First-principles data

Task: estimate the r2SCAN ΔSCF on HSE06 geometries result for a Si atom (bonded to 4 Si at 2.35 to 2.36 Å; 2.5 Å from the defect's centre; 8.4 Å into the Si from the interface) at interstitial H (charge -1; 8.2 Å into the Si from the interface) in a stack of SiO2/Si(110) (remark: atoms' shifts narrowly missed their lab check; one small model of the interface; the frozen core made Si's shifts 12% too large in test molecules).
Answer: silicon 2p core-electron binding energy relative to its average inside the Si with the defect absent -0.37 eV